Computed values

The etch step (*O)2SiF2 + HF(g) + H2O(g) → (*O)SiF3 + *OH + H2O(g) (HF breaking the Si-O back bond, with H2O as the proton's relay; once the site has reacted with 1 HF) on crystalline SiO2 in the α-cristobalite form, (101) face, with 4.9 F atoms/nm² (surface unit cell of 1.63 nm²) was studied in ωB97M-V//r2SCAN+rVV10 (remark: not checked against measurements), where its initial-state coadsorption energy E_coads for both molecules (negative values indicate binding) equals -0.82 eV, its ΔE (separated reactants → separated products) equals -0.21 eV, its reaction energy ΔE = E(separated products) − E(separated reactants), best site found equals -0.46 eV and its energy of reaction from the isolated reactants to the adsorbed products, without desorption equals -0.69 eV.
Re_B in free-standing monolayer h-BN was studied in dielectric-dependent range-separated hybrid r2SCAN (remark: the conduction band edge is a weakly bound state; such values missed their lab check), where its (1+/0) defect level below the bottom of the conduction band equals 4.69 eV and its (0/1−) defect level below the bottom of the conduction band equals 1.32 eV.
Within DFT (r2SCAN), Cl at the Σ5 (001) twist grain boundary in fcc Ir (substituting on the most compressed Ir site, one solute atom per 0.74 nm²) (remark: this method missed its lab check) is found to have a ΔE_seg (bulk Ir substitutional reference, negative = exothermic segregation) of -0.03 eV.
Within r2SCAN+rVV10, the removal of one surface atom as HfF4(g) on rearranged configuration of F-bearing a-HfO2 after F-for-O substitution (5.0 O nm⁻², 2 F per O) (surface unit cell of 1.20 nm²) (remark: not checked against measurements; a rebuilt layer, which a real surface needn't reach; an upper bound; one patch of a glass that a learned potential made) is found to have a ΔE_removal at the most favorable site found, with any ligands drawn from the surface of 3.46 eV.
the complex formation step Ba(H2O)9²⁺ + Cl⁻ ⇄ BaCl(H2O)7⁺ + 2 H2O in aqueous medium was studied in ωB97M-V/C-PCM//B3LYP-D4 with no outer waters (remark: the same calculation in ωB97M-V/SMD missed its lab check), where its base-10 logarithm of the binding constant K at 25 °C equals 1.0.
Within RPBE ΔSCF on r2SCAN+rVV10 geometries, a C atom (in C4H9S; bonded to 2 H and 2 C; one of 2 alike) of reacted BuSH (split into C4H9S (on Ru) and H (on Ru)) on bare RuAl(110) (coverage 1.00 per nm²) (remark: not checked against measurements; other products may be lower) is found to have a core-level C 1s binding-energy shift (relative to C bonded to 2 H and 2 C in gaseous BuSH, 1.52 and 1.53 Å from its heavy neighbours, after adding the adsorbate-free surface's work function) of -1.30 eV.
Within PBEsol on r2SCAN geometries, Ir dissolved interstitially in a-SiCN:H with 39% H (electron chemical potential at midgap) (remark: not checked against measurements; the glass is a bond-switching model) is found to have a ground-state charge state of 0.00 e.
Within ωB97X-D3(BJ), gaseous Sc(N(CH3)2)Cl2 is found to have a permanent electric dipole moment (μ) of 3.51 D.
Within DFT-PBEsol, the band of the antisymmetric C-H stretch of CH3 bonded to C (mixed with the antisymmetric C-H stretch of CH3 bonded to N; 8 modes per cell) at the reacting site after the step Hf(NEtMe)4 → Hf(NEtMe)3* + NEtMe* on bare Si(100), with buckled dimers (p(2×2)) (1.2 nm² cell) (remark: the product may have lower forms) is found to have an ω_harm (intensity-weighted mean) of 3014 1/cm.
Within B3LYP-D4/C-PCM, the fifth transition state in the aqueous cleavage of the Si-N bond of Si(NH2)3-NHSi(OH)3 (a cluster model of silicon nitride) by acid hydrolysis with H3O⁺ (3 further explicit waters, etchant at 1 mol/L, associative path; at this point: H transfer) is found to have a Si-N bond distance (bond to the leaving group) of 1.957 Å and a magnitude of the imaginary frequency ν‡ of 943 1/cm.
Within LC-ωPBE-D3(BJ)/SMD//B3LYP-D4 with no outer waters, the aqueous conversion of [MoF2(OH)4]²⁻ (octahedral, triplet) to [MoOF2(OH)2]²⁻ (trigonal bipyramidal, singlet) (balanced by liquid water) (remark: not checked against measurements) is found to have a standard-state Gibbs free energy change (25 °C) of 49.8 kJ/mol.
An O atom (bonded to 3 Ga at 1.81 to 1.92 Å) in Ga2O3 (amorphous) (melt-quench model no. 4, without defects) was studied in DFT (r2SCAN) (remark: such values missed their lab check; a learned potential made the glass), where its C_Q (e²qQ/h) of ¹⁷O equals 6.00 MHz and its quadrupole asymmetry parameter η equals 0.41.
a 4-atom Cu cluster on Pt(111) (lowest form found, unreacted with the surface) was studied in DFT-PBEsol (remark: the same calculation in r2SCAN+rVV10 missed its lab check), where its average adatom–adatom binding energy per atom of the cluster, isolated-adatom reference (positive = attractive) equals 0.22 eV, its detachment energy of one atom to an isolated adatom equals 0.34 eV, its formation energy per metal atom (reference: bulk metal) equals 0.26 eV, its average binding energy per atom of the supported cluster, free-atom reference (positive = bound) equals 3.82 eV and its ΔE of fission into supported clusters of size 2 and 2 equals 0.64 eV.
Within transition-state theory on rev-vdW-DF2//r2SCAN+rVV10, PH3 adsorbed on Ge(100)-(2×1):H with one H per dimer atom (1.28 nm² supercell, gas pressure 10 Pa) (remark: not checked against measurements) is found to have a log10 θ_eq of the intact molecule at 250 °C, neglecting reactions of -8.7.
Co_i in NiSi (nickel monosilicide) in Pnma, orthorhombic was studied in DFT (r2SCAN) (remark: not checked against measurements; it pushes an atom of Ni off its site), where its Co defect formation energy (reference: elemental bulk Co) equals 0.73 eV.
Mo(C6H6)2 adsorbed on a full inhibitor layer of acetic acid (bound by AcOH + NH2* → C2H3O2* + NH3; 4.3 per nm²) on a-Si3N4 with 4.3 NH2/nm² and 4.3 NH/nm² (1.16 nm² supercell, gas pressure 10 Pa) was studied in transition-state theory on HSE06-D3(BJ)//r2SCAN+rVV10 (remark: not checked against measurements; a structure isn't fully relaxed; one patch of a glass that a learned potential made; the slab has a lower form; with estimated vibrations), where its log10 θ_eq of the intact molecule at 250 °C, neglecting reactions equals -6.1.
Within B2GP-PLYP-D3(BJ)//ωB97X-D3(BJ), the gas-phase ion-pair formation e⁻ + C2H3F → CH2=CF⁺ + H⁻ + e⁻ (parent molecule: fluoroethylene) (remark: not checked against measurements) is found to have a thermochemical onset at 0 K of 12.99 eV.
Within hybrid DFT (HSE06), Co_C in 3C-silicon carbide in F-43m, cubic (remark: less sure for a partly filled d or f shell; this method missed its lab check) is found to have a (2+/1+) defect level above the top of the valence band of 0.75 eV and a (2+/1+) defect level below the bottom of the conduction band of 1.48 eV.
gaseous HfCp2Me (name: bis(cyclopentadienyl)(methyl)hafnium) was studied in B2GP-PLYP-D3(BJ)//ωB97X-D3(BJ) (remark: not checked against measurements; more diffuse functions might bind the anion more), where its electron affinity (adiabatic) equals 0.22 eV and its vertical detachment energy of the anion equals 0.28 eV.
Within r2SCAN+rVV10 with PBEsol's Born charges and ε∞, perovskite SrSnO3 (stress-free, space group Pnma, pseudocubic axes a ≤ b ≤ c, single domain at 0 K and fixed strain) is found to have a lowest principal static dielectric constant of 14.7, a middle principal value of the diagonalised static permittivity tensor of 16.3 and a largest principal static dielectric constant of 17.1.
an adatom of Au on free-standing monolayer 1T-SnSe2 was studied in dielectric-dependent range-separated hybrid r2SCAN, where its stable charge state at midgap Fermi level equals 1 e, its highest stable charge state equals 1 e and its lowest thermodynamically stable charge state equals -1 e.
The reaction RuO4 → RuO3* + O* at a full inhibitor layer of acetylacetone (enol) (bound by Hacac → C5H7O2* + ½ H2; 2.5 per nm²) on bare ruthenium(0001) (1.57 nm² surface unit cell) was studied in rev-vdW-DF2//r2SCAN+rVV10 (remark: not checked against measurements; the inhibitors move aside, over an unknown barrier), where its transition-state level, with the zero of energy at the separated reactants equals -2.77 eV, its ΔE‡ shift of the TS level by the inhibitor (inhibited − uninhibited, best site on each) equals 1.76 eV and its ΔE_rxn (separated reactants → adsorbed products) equals -3.83 eV.
Within r2SCAN+rVV10, a Cl atom (bonded to Si; one of 2 alike) of intact adsorbed Si2Cl6 on amorphous InGaZnO4 surface with OH at an areal density of 6.9 nm⁻² (adsorbate coverage of 0.86 per nm²) (remark: one small patch, and a learned potential made the glass; the surface is metastable, as it has a lower form; at best metastable, as a reacted form is lower; a bond of the surface opens) is found to have a bond length d(Cl-Si) of 2.05 Å and a height above the topmost non-hydrogen atom of the adsorbate-free surface of 3.4 Å.
Within B2GP-PLYP-D3(BJ)//ωB97X-D3(BJ), gaseous NbMe4⁻ (triplet, anion of: tetramethylniobium) (remark: the singlet is spin-contaminated, so the true gap is probably about twice this) is found to have a singlet–triplet splitting ΔE_ST (singlet minus triplet, no ZPE) of 0.35 eV.